Compound  Space group  Case  Method  Result
orthorhombic Mg2PdO4  No. 65  Ir_Pd, 1 in 4  HSE  cell length a 5.963 Å; lattice constant b 8.469 Å; c 3.009 Å; mean distance between the dopant and its 6 nearest neighbours 1.999 Å; volumetric strain based on volume per atom 0.586 %
hexagonal ScRh3B4  No. 176  Y_Sc, 1 in 4  r²SCAN  cell length a 7.723 Å; c 3.310 Å; mean distance between the dopant and its 20 nearest neighbours 2.861 Å; volumetric strain based on volume per atom 1.502 %